Simulation summary

With LAK on r²SCAN geometries, we obtain for an O atom (bonded to 2 Ga and 1 Zn; 3.58 Å from the defect) at interstitial H (charge -1; as a hydroxyl; nearest metals Zn at 2.3 Å, Ga at 2.3 Å, In at 2.5 Å, Ga at 2.8 Å and In at 2.8 Å) in a-InGaZnO4 obtained at a quenching rate of 3 K ps⁻¹ (remark: such values missed their lab check; a learned potential made the glass; it may ionize in a larger cell; metals trap two of the electrons, and in HSE06 such forms are almost never as stable as charge +1) a quadrupole coupling C_Q of ¹⁷O of 5.28 MHz.